First-principles data

| compound | space group | case | theory | result |
|---|---|---|---|---|
| barium lanthanum tantalum oxide (Ba₂LaTaO₆) | C2/m | (010)-oriented surface, 12.1 Å thick layer | PBEsol | VBM depth below vacuum 4.98 eV |
| Ga₃Se₂Te | - | two-dimensional crystal | HSE06@PBE | E_vac − E_CBM 3.50 eV |
| titanium vanadium sulfide (TiVS₄) | P3̄m1 | neutral vanadium vacancy defect, -2.4% biaxial strain in the (0001) plane, 24-atom supercell | PBE+D3(BJ) | average DOS within approximately ±0.4 eV of the Fermi level 0.426 states/eV per atom |
| intermetallic MnFe₂Ni₃ | Pmmm | (110)-oriented surface, 6.1 Å thick layer | r2SCAN | workfunction 4.78 eV |